1. Mn atom dissolved interstitially in amorphous HfO₂, charge +2, mean over cells: HSE06 on r2SCAN geometries (remark: not checked against measurements; a learned potential made the glass) barrier to migrate 10 Å from its lowest site 3.11 eV
2. bare Au(111), ordered monolayer of the amine C6H7N (R-NH2 → RNH2*, R = phenyl): optB88-vdW on rev-vdW-DF2 geometries (remark: not checked against measurements; without the herringbone reconstruction; a small difference, which magnifies errors; at one density or more, no molecule is bonded to the surface; at one density or more, not every molecule is bonded to the surface) reaction energy per added molecule (on going from 3.92 to 4.58 per nm², negative if favourable) -0.4 eV
3. low quartz (silicon dioxide), B_Si-P_Si associate, net spin 0 μB at charge 0 and 1 μB at charge -1, in a metastable form at charge 0: DFT-HSE06 (remark: one charge is never the lowest (negative U); from an extrapolated curve; such values missed their lab check) relaxation energy (charge -1, from the geometry of charge 0) 3.92 eV, Huang Rhys factor (charge -1, from the geometry of charge 0) 85
4. dissociation of adsorbed SiFI₂ into adsorbed SiFI and adsorbed I on the Si-terminated (021) surface of ZrSi₂ (c < a < b setting): harmonic transition-state theory on RPBE//rev-vdW-DF2 log10 of the forward rate constant in s⁻¹ (200 °C) 10.7, log10 of the forward rate constant in s⁻¹ (300 °C) 11.1, log10 of the forward rate constant in s⁻¹ (400 °C) 11.3, log10 of the backward rate constant in s⁻¹ (300 °C, per site at unit coverages) 2.3
5. second transition state in the aqueous cleavage of the Hf-O bond of Hf(OH)3-OZr(OH)3 (a cluster model of doped or mixed HfO2) by HCl, 3 further explicit waters, etchant at 1 mol/L, its parts already together, a path on which the metal first binds the new group; at this point: Hf-O breaks: ωB97M-V/SMD//B3LYP-D4 Hf-O Wiberg bond order (bond to the leaving group) 0.09
6. amorphous multicomponent oxide with In, Ga and Zn cations in a mole ratio of 1:2:1, Ga atom (with a share of the trapped electrons; neighbours O at 1.91, 1.91 and 1.95 Å; nearest metal Ga at 2.48 Å; 1.52 Å from the defect) at an O vacancy (charge 0; the missing O was bonded to 1 In and 2 Ga; nearest metals Ga at 1.5 Å, Ga at 1.8 Å, In at 2.9 Å, In at 2.9 Å and Zn at 3.2 Å): HSE06 on r2SCAN geometries (remark: such values missed their lab check; a learned potential made the glass) quadrupole coupling C_Q of ⁷¹Ga -25.3 MHz, field-gradient asymmetry η 0.59
7. gaseous SnFCl2, name: dichlorofluorotin: binary-encounter-Bethe (BEB) theory on G0W0 levels//ωB97X-D3(BJ) (remark: not checked against measurements) total electron-impact ionization cross section at 100 eV 10.8 Å², total electron-impact ionization cross section at 200 eV 8.56 Å², total electron-impact ionization cross section at 500 eV 5.01 Å², total electron-impact ionization cross section at 1000 eV 3.03 Å²
8. a-InGaZnO₄ obtained at a quenching rate of 270 K ps⁻¹, O atom (neighbours Ga at 1.81 Å (which has 4 O), In at 2.09 Å (6 O), In at 2.14 Å (6 O)), defect-free, quenched sample 6, 1 eV broadening, energy scale calibrated to ZnO's measured peak: r2SCAN with a full core hole (remark: not checked against measurements; a learned potential made the glass) peak cross-section of the O K-edge absorption (1st of 2 peaks) 1.10 Mb, peak cross-section of the O K-edge absorption (2nd of 2 peaks) 0.80 Mb
9. (CH₃)₂NNH₂(ads) on CH₂CHCHCH₂-precovered Ru(0001) with a CH₂CHCHCH₂ areal density of 2.0 × 10^14 cm⁻², 1.02 nm² cell: optB88-vdW//rev-vdW-DF2 (remark: the same calculation in rev-vdW-DF2 missed its lab check on clean surfaces) adsorption energy (negative if bound) -1.30 eV, change in adsorption energy from the clean surface (positive if weaker) 0.50 eV
10. theta-aluminum oxide, Hf_Al-V_Al associate, in its lowest form at each charge: DFT-r2SCAN (remark: the spin is unsure; not checked against measurements) relaxation volume (charge 0) 6.3 Å³
11. rock-salt PbSe (space group Fm-3m), H on Se's site, with the pure elements as reservoirs: DFT-HSE06 (remark: not checked against measurements) formation energy with Fermi level in mid gap 2.20 eV, most stable charge with Fermi level in mid gap 1 e, formation energy with Fermi level at valence band top (charge +1) 1.84 eV
12. H grain boundary diffusion along the Σ9 (221)[11̄0] symmetric tilt boundary in fcc Cu: RPBE (remark: the same calculation in r2SCAN missed its lab check) activation energy including any defect formation (along [1-10]) 0.15 eV, activation energy including any defect formation (along [11-4]) 0.36 eV, activation energy in the easiest direction minus the bulk's -0.16 eV, activation energy in the easiest direction minus the bulk's, plus the segregation energy -0.31 eV
13. hydroxylated wurtzite ZnO(0001) (5.6 bridging OH/nm²), surface Zn atom (bonded to 3 O, and to C of the adsorbate; 1.0 Å below the adsorbate-free surface's top heavy atom) beside reacted ZnEt2 (split into C2H5Zn (on O) and C2H5 (on Zn)), coverage 0.92 per nm²: r2SCAN ΔSCF on r2SCAN+rVV10 geometries (remark: its lab check passed, but had no case like this; the slab has an unscreened polarization field; the slab's own field lowers the top's lines by roughly 0.2 eV against the substrate's; other products may be lower) core-level Zn 2p3/2 binding-energy shift (relative to the substrate's own line) -0.05 eV, initial-state part of the Zn 2p3/2 shift (relative to the substrate's own line) 0.21 eV
14. HfF₄ (100) surface, ligand transfer F* + AlCl3 → Cl* + AlFCl2, which hands Cl to a top Hf atom (originally bonded to 6 F), 1.52 nm² cell: r2SCAN+rVV10 zero-point correction to the activation barrier (from the adsorbed state) 0.00 eV, zero-point correction to the transition-state energy (relative to the separated reactants) 0.04 eV, zero-point correction to the adsorption energy before reaction 0.04 eV, zero-point correction to the reaction energy (from the separated reactants to the separated products) 0.00 eV
15. reaction Co(iPr-amd)2* → Co(CH3CH(CH3)NC(CH2)NCH(CH3)CH3)(iPr-amd)* + H* on Si-terminated CoSi2(111) precovered with 16.1 Si per nm², 1.49 nm² cell, iPr-amd: N,N'-diisopropylacetamidinate: r2SCAN+rVV10//rev-vdW-DF2 (remark: the same calculation in rev-vdW-DF2 missed its lab check on clean surfaces' barriers; may be bound too weakly, as this method favours another spin) activation barrier from the adsorbed reactant 1.20 eV, energy of the transition state relative to the gas-phase reactant -0.08 eV
16. (0001) surface of graphite, one impact of a neutral 80 eV Ar atom, incident along the normal, aimed at a point 0.1 Å from the middle of the widest gap between the top atoms, on a line that passes 1.32 Å from C at the top and 1.36 Å from C at the top, slab at 0 K, depths below the host's highest atom, negative above it: r2SCAN molecular dynamics (remark: one trajectory, not a mean) depth of the projectile (at 0.7 fs) -3.17 Å, depth of the projectile (at 4 fs) -2.52 Å, depth of the projectile (at 7.3 fs) -1.87 Å, depth of the projectile (at 10.8 fs) -1.23 Å, depth of the projectile (at 13.1 fs) -0.85 Å, depth of the projectile (at 14.9 fs) -0.59 Å
17. Ge(111), with one H on each top Ge atom, etch step (*Ge)GeH2Cl + HF(g) + H2O(g) → *GeH + GeH2ClF(g) + H2O(g) (HF breaking the last Ge-Ge back bond, with H2O as the proton's relay), 1.25 nm² cell: HSE06-D3(BJ)//r2SCAN+rVV10 (remark: r2SCAN+rVV10 missed its lab check on barriers; a barrierless path may exist) activation barrier (from the adsorbed state) 1.66 eV, transition-state energy (relative to the separated reactants) 0.90 eV, reverse barrier (from the adsorbed products) 1.15 eV
18. amorphous multicomponent oxide with In, Ga and Zn cations in a mole ratio of 2:1:3, O atom (bonded to 2 In and 1 Zn; to 3 In and 1 Zn without the defect; 2.86 Å from the defect) at an O vacancy (charge +2; the missing O was bonded to 2 In and 1 Zn; nearest metals Zn at 2.4 Å, Zn at 2.6 Å, In at 2.7 Å, In at 3.0 Å and In at 3.1 Å): HSE06 on r2SCAN geometries (remark: such values missed their lab check; a learned potential made the glass) quadrupole coupling C_Q of ¹⁷O 3.08 MHz
19. rutile stannic oxide, In_Sn-In_Sn associate, charge -1, spin 1/2, about Cs symmetry, nucleus: O with 1 Sn at 2.12 Å and 2 In at 2.21 to 2.25 Å, with the most spin: DFT-HSE06 isotropic ¹⁷O hyperfine coupling a -50.0 MHz, axial ¹⁷O hyperfine coupling b (A∥ = a + 2b) -133 MHz, quadrupole coupling eQVzz/h of ¹⁷O -14.1 MHz, field-gradient asymmetry η 0.20, net spin on the atom (in its Voronoi cell) 0.912 electrons, net s spin on the atom (in its PAW sphere) 0.013 electrons
20. zinc-blende InP (space group F-43m), Pt on In's site, net spin 2 μB at charge +1 and 3 μB at charge 0: HISS (remark: the spin is unsure; this method missed its lab check) transition level above valence band (+1/0) 0.30 eV, transition level below conduction band (+1/0) 1.43 eV
21. F-terminated Si(100)-(2×1) (one F per dimer atom), Ru atom (in O2Ru; bonded to 2 O, and to 2 Si of the surface) of reacted RuO4 (split into O2Ru (on Si) and 2 × O (on Si)), coverage 0.85 per nm²: r2SCAN on r2SCAN+rVV10 geometries (remark: other products may be lower; less sure, as electrons probably drifted into a level that the hole pulls down) Bader charge of Ru (with the core hole, counting its charge) 0.18 e, adsorbate's gain of Bader electrons with the core hole (which overstates the charge transfer) 0.97
22. (Ba, W) co-doped monoclinic HfO₂ (P21/c) with 3.12% Ba and 3.12% W on the cation sites, stress-free, one quasi-random Hf30BaWO64 cell: HSE06 on r2SCAN+rVV10 geometries (remark: not checked against measurements) computed band gap (counting any defect levels) 3.35 eV
23. cubic indium(III) oxide, V_In-Fᵢ associate, on the In site with 6 O neighbours at a mean 2.19 Å, net spin 2 μB at charge 0 and 1 μB at charge -1: HISS (remark: the same atoms are lower as another defect; one charge is never the lowest (negative U); the host also self-traps holes; such values missed their lab check) vertical emission energy if radiative (hole capture at charge -1) 0.80 eV
24. wurtzite aluminum nitride (space group P6₃mc), B_Al-Zr_Al associate, charge -1, spin 1, about Cs symmetry, nucleus: Al with 4 N at 1.87 to 1.90 Å, 5.39 Å from the atom with the most spin, mean of 2 alike: r2SCAN on HSE06 geometries (remark: sensitive to the k-mesh) quadrupole coupling eQVzz/h of ²⁷Al 2.08 MHz, net spin on the atom (in its Voronoi cell) 0.010 electrons
25. oxidative attack of aqueous H₂O₂, together with NH₃, on the Ge–Si bond of the SiGe model cluster Ge(SiH₃)(OH)₂-SiH₃, 3 further explicit waters, etchant at 1 mol/L, its parts already together, multistep oxidation: r2SCAN-D4/SMD//B3LYP-D4 (remark: this method missed its lab check; ωB97M-V's barriers for Ge and SiGe are far above those from measured etch rates) log10 of the Eyring rate per bond in s⁻¹ (25 °C, 1 mol/L of preassociated etchant) 6.6
26. single Mn adatom on hydroxylated monoclinic HfO2(-111), with 2.3 terminal OH and 2.3 bridging OH per nm², unreacted with the surface: r2SCAN+rVV10 (remark: this method missed its lab check) binding energy against the free atom (positive if bound) 1.36 eV
27. RhCl(PF₃)₂(ads) on NH-precovered Rh(211) with a NH areal density of 7.9 × 10^14 cm⁻², 1.78 nm² cell: optB88-vdW//rev-vdW-DF2 (remark: the same calculation in rev-vdW-DF2 missed its lab check on clean surfaces; an adsorbed state may be short-lived; it may split as it lands; a bond is so stretched that an adsorbate may be little more than its pieces) change in adsorption energy from the clean surface (positive if weaker) 1.56 eV
28. gallium zinc oxide (amorphous, 2 Ga per 1 Zn), Ga atom (bonded to 4 O; 3.89 Å from the defect) at an O vacancy (charge +2; the missing O was bonded to 2 Ga and 1 Zn; nearest metals Ga at 2.0 Å, Ga at 2.4 Å, Zn at 2.9 Å, Ga at 3.0 Å and Zn at 3.7 Å): DFT-r2SCAN (remark: not checked against measurements; a learned potential made the glass; includes a lasting rearrangement of the glass; without the cell's charged background, about 0.2 eV higher per unit of positive charge; with the core hole its sign may differ) initial-state Ga 1s binding-energy shift (relative to its element's mean in the defect-free film) 0.58 eV, initial-state Ga 1s binding-energy shift (relative to the same atom without the defect) 0.21 eV
29. transition state for gas-phase ligand exchange between TaI₅ and TiCl₄ to give TaClI₄ and TiCl₃I, singlet path, step 2 of 2: ωB97X-D3(BJ) Ti-I distance (bond that the reaction forms) 2.72 Å, Ti-I Mayer bond order (bond that the reaction forms) 0.78
30. AlMo₃ (space group Pm3̄n), Mn diffusing by the vacancy mechanism, on Mo's site, paired with a vacancy of Mo: RPBE on r2SCAN geometries (remark: the same calculation in r2SCAN missed its lab check; an upper bound) activation energy of diffusion at a fixed vacancy concentration 2.78 eV
31. unterminated 4H-SiC(112̄0) surface, Br atom (bonded to Si of the surface) of reacted HBr (split into Br (on Si) and H (on C)), coverage 0.93 per nm²: r2SCAN ΔSCF on r2SCAN+rVV10 geometries (remark: not checked against measurements; other products may be lower) core-level Br 3d5/2 binding-energy shift (relative to Br bonded to H in gaseous HBr) -3.20 eV, initial-state part of the Br 3d5/2 shift (relative to Br bonded to H in gaseous HBr) -0.59 eV, final-state (screening) part of the Br 3d5/2 shift (relative to Br bonded to H in gaseous HBr) -2.61 eV
32. bare GaAs (110) substrate, Cl atom (bonded to Ga of the surface) of reacted Si2Cl6 (split into Cl5Si2 (on As) and Cl (on Ga)), coverage 0.74 per nm²: r2SCAN ΔSCF on r2SCAN+rVV10 geometries (remark: not checked against measurements; other products may be lower) core-level Cl 2p3/2 binding-energy shift (relative to Cl bonded to Si in gaseous Si2Cl6) -3.53 eV, initial-state part of the Cl 2p3/2 shift (relative to Cl bonded to Si in gaseous Si2Cl6) -1.57 eV, final-state (screening) part of the Cl 2p3/2 shift (relative to Cl bonded to Si in gaseous Si2Cl6) -1.96 eV